compound & system & functional & remark & weight of the assigned motion in the band [%] \\
\hline
α-cristobalite SiO2(101) with a single-silanol density of 4.9 nm⁻² & band of the antisymmetric Ru-C stretch of CH bonded to two C and Ru (one mode per cell) at the reacting site before the step O-Ru(EtCp)* + N2H4 → O-Ru(NHNH2)* + EtCpH (earlier: Ru(EtCp)(dmpd) binds at O-H and loses dmpd as Hdmpd; dmpd = 2,4-dimethylpentadienyl), 1.6 nm² cell & r2SCAN+rVV10 & less sure, as it couples to atoms that were held & 42 \\